DFT results

Q: What does BLYP+D3(BJ) give for neutral S on the As site (S(As)) in monoclinic KAsS₃ [P2₁] (30-atom host supercell)?
A: The total magnetic moment per cell is 1 Bohr magnetons and the highest spin moment of any atom is 0.350 Bohr magnetons.

Task: estimate the PBEsol result for the (110) surface of tetragonal AuO [I4₁/a] (thickness t = 7.2 Å).
Answer: surface energy γ 0.9 J m⁻²

Q: What does PBEsol give for a (101̄0)-oriented film of Mn₂Ge (t ≈ 14 Å, outermost Mn atoms replaced with Ti)?
A: The avg. NN distance rNN is 2.423 Å, the distance between the outermost atomic planes is 13.30 Å and the shortest interatomic distance between a substituted site and the remainder of the film is 2.488 Å.

Task: estimate the r²SCAN result for orthorhombic V₃N₅ [Cmcm].
Answer: average volume per atom 10 Å3/atom

Q: What does PBEsol give for a Pt substitutional on Ni (Pt(Ni)) in orthorhombic Mg₂NiO₄ [Imma] (1 out of 4)?
A: The substitution energy is 0.1 eV.

Q: What does SCAN+rVV10 give for a neutral La vacancy (V(La)) in orthorhombic La₂Pd₂Cu [Immm] (40-atom supercell, elemental reference states) (remark: doubtful: it includes the strain energy of another functional's geometry)?
A: The ΔEf is 2.0 eV.

Q: What does LDA give for a neutral Hf vacancy (V(Hf)) in tetragonal ordered Hf₂Sn₀.₅Ge₀.₅ [P4/mcc] (24-atom host supercell)?
A: The mean density of states in a window of roughly ±0.4 eV centred on EF is 0.725 states/eV per atom.

Q: What does PBEsol give for triclinic Cu₄Si₂Te₃Se₃ [P1]?
A: The formation energy per atom is -0.1 eV/atom.

Task: estimate the PBEsol result for a neutral Cu vacancy (V(Cu)) in a sheet of CuGeO₃ (30-atom supercell, elemental reference states) (remark: not the ground state).
Answer: ΔEf 2.0 eV

Q: What does r2SCAN+SOC give for the (100) surface of SrMg4Ga2 [Cmmm] (9.0 Å film)?
A: The WF is 3.3 eV.

Task: estimate the PBEsol result for a Pt substitutional on Si (Pt(Si)) in alpha-cristobalite SiO₂ [P4₁2₁2] (1 out of 8).
Answer: total magnetic moment per cell 2 Bohr magnetons and highest spin moment of any atom 0.754 Bohr magnetons

Task: estimate the M06-HF result for cubic HfAuAl [F4̄3m].
Answer: calculated max. energy gap near EF 5.239 eV and calculated energy of the lowest unoccupied state relative to the highest occupied state 5.239 eV

Q: What does BLYP give for monoclinic Zr₅N₅O₂ [C2/m]?
A: The mean density of states in a window of roughly ±0.4 eV centred on EF is 0.126 states/eV per atom.

Task: estimate the r²SCAN result for the (110) surface of orthorhombic Sr₂PdCuAs₄ [Amm2] (thickness t = 7.9 Å).
Answer: calculated bandgap 0.0 eV

Task: estimate the PBEsol result for a P substitutional on C (P(C)) in rhombohedral Y₂CS [R3̄m] (1 out of 7).
Answer: substitution energy -2.4 eV

Task: estimate the HSE03 result for the (001) surface of orthorhombic YNiGe₂ [Cmcm] (thickness t = 8.3 Å).
Answer: WF 4.2 eV